Computed values

crystal  symmetry  system  theory  remark  result
the gas-phase dissociative electron attachment e⁻ + IrCl2Br2 → IrClBr2⁻ + Cl  -  -  r2SCAN-D4//ωB97X-D3(BJ)  not checked against measurements; a ground state's spin is unsure  E_th (thermochemical, 0 K) -0.65 eV
gas-phase reaction As(CF3)Cl2 → AsCl2 + CF3  -  -  a collision-limit estimate on ωB97M(2)//PBE0-D3(BJ)  not checked against measurements  log10 of the upper limit to the high-pressure-limit rate constant (s⁻¹) at 200 °C -7.4; log10 of the upper limit to the high-pressure-limit rate constant (s⁻¹) at 300 °C -2.8; log10 of the upper limit to the high-pressure-limit rate constant (s⁻¹) at 400 °C 0.4
wurtzite AlN with Ca on 12.5% of the cation sites and compensating vacancies on 4.17% of the N sites  -  stress-free, one quasi-random Al42Ca6N46 cell  r2SCAN  the same calculation in r2SCAN+rVV10 missed its lab check  in-plane optical dielectric constant (perpendicular to c) 4.61; electronic contribution-only relative permittivity ε_∞,33, 3 ∥ c 4.80
decomposition of surface-bound CH2OH to surface-bound CH2 and OH on silicon-terminated NiSi2(111)  -  -  harmonic transition-state theory on r2SCAN+rVV10//rev-vdW-DF2  the same calculation in rev-vdW-DF2 missed its lab check on barriers  log10 k_fwd (s⁻¹) at 200 °C 3.5; log10 k_fwd (s⁻¹) at 300 °C 5.0; log10 k_fwd (s⁻¹) at 400 °C 6.2; log₁₀(k_−1/s⁻¹), reverse step, per site with θ = 1 for each reacting adsorbate, T = 300 °C -4.2
gas-phase dissociation TiF4(OMe2)⁺ (in loosely held pieces) → TiF4 + Me2O⁺  -  -  ωB97M-V//ωB97X-D3(BJ)  not checked against measurements  ΔE_diss(0 K) 0.21 eV
P–O bond cleavage in PO(OH)2-OSi(OH)3 (phosphosilicate glass model cluster) via acidic hydrolysis with aqueous H3O⁺  -  3 additional explicit water molecules, 1 M etchant, associative mechanism  ωB97M-V/C-PCM//B3LYP-D4  this method missed its lab check; probably too high, as the hydronium must stay beside the bond  G_rel of the reactant complex (RC) at 25 °C, with the infinitely separated reactants set to zero 17.8 kJ/mol; ΔG of the adduct intermediate with respect to the separate reactants at 25 °C 105.2 kJ/mol; free energy at 25 °C of the transition state TS2 for P–O cleavage with 2-fold H transfer relative to the reactants at infinite separation 120.4 kJ/mol; relative Gibbs energy of the post-reaction complex (25 °C, separated reactants as zero) 23.3 kJ/mol
the reaction AlH(CH3)2Cl* + Rh(PF3)2* → Al(CH3)2Cl* + RhH(PF3)2* on Al/Rh-terminated RhAl(110)  -  -  RPBE//rev-vdW-DF2  this method puts whole depositions too far uphill; a bond is so stretched that an adsorbate may be little more than its pieces  energy of reaction with all species adsorbed separately 0.20 eV
3C-SiC (F-43m) with Bi on 3.12% of the C sites (1.5×10²¹ cm⁻³)  -  periodic array of neutral dopants, at the undoped r2SCAN lattice, no spin-orbit coupling  HSE06 on r2SCAN geometries  not checked against measurements  CBM shift upon doping, with host-core alignment -0.165 eV; spectral weight P_Km(k) of the conduction band edge state 96 %; CBM weight on Bi 3.7 %
4H-carborundum  #186  point defect Mo_i, 4H phase, charge q = 0  PBEsol  from a small supercell, whose images affect the defect strongly; the force constants are rough  radial force constant k_r between Mo and each of its 3 nearest C neighbours 13.8 eV/Å²; radial force constant k_r between Mo and each of its 3 nearest Si neighbours 17.3 eV/Å²; k_stretch(Mo–C) for the 4th–6th nearest C 6.3 eV/Å²; k_stretch(Mo–Si) for the 4th–6th nearest Si 4.3 eV/Å²
amorphous mixed oxide of indium, gallium and zinc in the atomic proportions 1:3:2  -  O atom (bonded to 1 Ga and 2 Zn; 3.61 Å from the defect) at interstitial H (charge +1; as a hydroxyl; nearest metals Zn at 2.4 Å, Zn at 2.5 Å, Ga at 2.6 Å, Zn at 2.7 Å and In at 2.7 Å)  r2SCAN  such values missed their lab check; a learned potential made the glass  NQCC C_Q for ¹⁷O 5.49 MHz; EFG tensor asymmetry 0.72
monoclinic zirconium(IV) oxide  -  H_i–N_O center, charge +2, at a 3-fold site of O, C1 symmetry, local vibrational mode: the highest of 3, mainly a stretch of N-H  RPBE at r2SCAN's lattice  -  harmonic vibrational frequency 3331 cm^-1
the gas-phase reaction Si(NH2)3(NMe2) → Si(NH2)3 + NMe2  -  -  a collision-limit estimate on ωB97M-V//PBE0-D3(BJ)  not checked against measurements  log10 of the upper limit to the high-pressure-limit rate constant (s⁻¹) at 200 °C -25.9; log10 of the upper limit to the high-pressure-limit rate constant (s⁻¹) at 300 °C -17.8; log10 of the upper limit to the high-pressure-limit rate constant (s⁻¹) at 400 °C -12.2
PtSbSe  #198  r²SCAN geometry  r2SCAN + spin-orbit coupling + Boltzmann transport with a constant mean free path  not checked against measurements  [ρ(B) − ρ(0)]/ρ(0) (orbital, B ⊥ J, mean of three axes, Bλ = 100 T nm) 2.0 %; [ρ(B) − ρ(0)]/ρ(0) (orbital, B ⊥ J, mean of three axes, Bλ = 1000 T nm) 51 %; orbital LMR at B × MFP = 100 T nm (mean of three axes) 0.70 %; orbital LMR at B × MFP = 1000 T nm (mean of three axes) 15 %
CH3CH(CH3)NCH2/NiSi(010) (Ni/Si-terminated, axis convention b < a < c)  -  -  detailed balance with unit sticking on RPBE//rev-vdW-DF2  the same calculation in rev-vdW-DF2 missed its lab check on binding energies  log10 of the desorption rate constant in s⁻¹ at 200 °C 4.8; log10 of the desorption rate constant in s⁻¹ at 300 °C 7.1; log10 of the desorption rate constant in s⁻¹ at 400 °C 8.7
Si3Ge (P-4m2) with Bi on 12.5% of the Ge sites (1.5×10²¹ cm⁻³)  -  ordered alloy, periodic array of neutral dopants, at the undoped r2SCAN lattice, no spin-orbit coupling  HSE06 on r2SCAN geometries  not checked against measurements  shift with doping of the lowest-lying state of the split conduction band minimum (CBM) -0.449 eV; Bloch spectral weight of the lowest-lying level of the split CB edge 83 %; dopant-induced shift of the second-lowest CBM sublevel 0.242 eV; spectral weight of the second-lowest level of the split conduction band edge 14 %
fluorine incorporated in place of oxygen in a low-density amorphous InGaZnO4 network (mass density 5.53 g/cm³)  -  O site originally coordinated by Ga (1.91 Å) and three Zn (2.01, 2.03, 2.19 Å), E_F at the CBM, referenced to ½F2 and ½O2  HSE06  a learned potential made the glass; not checked against measurements; one site in one model  formation energy at charge +1 -1.07 eV; formation energy at charge -1 -0.12 eV
bare Mo(110)  -  full inhibitor layer of pentanenitrile (bound by BuCN → C5H8N* + ½ H2), 1.54 nm² cell, 2.6 molecules per nm²  RPBE//r2SCAN+rVV10  r2SCAN+rVV10 missed its lab check on layers' densities and losses  mean ΔE_r per molecule -0.89 eV; re-adsorption reaction energy of the least strongly bound molecule -0.20 eV
CH3C* dissociation to CH2C* + H* at the (110) surface of tungsten  -  -  harmonic transition-state theory on RPBE//rev-vdW-DF2  -  log10 k_fwd (s⁻¹) at 200 °C 5.5; log10 k_fwd (s⁻¹) at 300 °C 6.6; log10 k_fwd (s⁻¹) at 400 °C 7.4; log₁₀(k_−1/s⁻¹), reverse step, per site with θ = 1 for each reacting adsorbate, T = 300 °C 7.7
the reaction CH3CCHCCH2* → CH2CCHCCH2* + H* on Al-terminated RuAl(100)  -  -  RPBE//rev-vdW-DF2  not checked against measurements  energy of reaction with all species adsorbed separately 0.72 eV
CH3CH(CH3)O* + N2H4* → CH3CH(CH3)OH* + NH2NH* on TiN(100) (N/Ti termination)  -  -  rev-vdW-DF2  not checked against measurements  energy of reaction with all species adsorbed separately 0.61 eV
wz-AlN:Li,Si with 12.5% Li and 25% Si as percentages of all cation sites  -  fully relaxed Al30Si12Li6N48 supercell, one special quasi-random structure  PBEsol  the same calculation in r2SCAN+rVV10 missed its lab check  in-plane optical dielectric constant (perpendicular to c) 4.62; electronic contribution-only relative permittivity ε_∞,33, 3 ∥ c 4.86
Sb_Al defect 2.5 Å beneath the Al/Sc-terminated (111) surface of Al3Sc  -  -  RPBE on rescaled rev-vdW-DF2 geometries  the same calculation in rev-vdW-DF2 missed its lab check on pure metals  formation energy of substitutional Sb at the Al site relative to SbH3(g) − 3/2 H2(g) and Al(s) -0.74 eV; solute segregation energy (zero at the corresponding site 4.9 Å deep, negative where this site is more stable) -0.25 eV
dried a-SiO2 with strained, exposed Si atoms and 1.4 free OH groups per nm²  -  F atom (bonded to Si of the surface) of reacted WF6 (split into F5W (on O) and F (on Si)), at a coverage of 0.69/nm²  r2SCAN ΔSCF on r2SCAN+rVV10 geometries  its lab check passed, but had no case like this; one small patch, and a learned potential made the glass; the surface is metastable, as it has a lower form; other products may be lower  F 1s core ionization energy (relative to the vacuum level of the surface with no adsorbate, calibrated using one experimental peak) 692.64 eV
H interstitial in amorphous In2O3  -  averaged over sites  r2SCAN  a learned potential made the glass; not checked against measurements; the RPA puts such levels lower in energy  conduction band minimum minus the (+1/-1) transition level (hydride centers only at charge -1) -1.55 eV